Compound & System & Functional & Remark & Zinc-67 quadrupolar coupling C_Q [MHz] & Electric field gradient asymmetry parameter \\
\hline
low-density a-InGaZnO4 model with ρ = 5.53 g·cm⁻³ & Zn atom (bonded to 4 O; 3.44 Å from the defect) at interstitial H (charge -1; as H on metal; nearest metals Zn at 1.7 Å, In at 1.9 Å, Ga at 3.1 Å, Ga at 3.4 Å and Zn at 3.4 Å) & r2SCAN & such values missed their lab check; a learned potential made the glass; usually not the lowest form at this charge & 18.5 & 0.56 \\